Simulation summary

According to rev-vdW-DF2, Al(C2H5)(acac) adsorbed on Al/Cu-terminated θ-CuAl2(101) (acac: acetylacetonate) has a shortest bond from adsorbate Al to surface Cu of 2.41 Å, a shortest bond from adsorbate Al to surface Al of 2.96 Å, a shortest bond from adsorbate C to surface Al of 2.11 Å, a shortest bond from adsorbate O to surface Al of 1.92 Å, a Al-C bond length within the adsorbate of 1.96 Å and a longest C-C bond length within the adsorbate of 1.54 Å.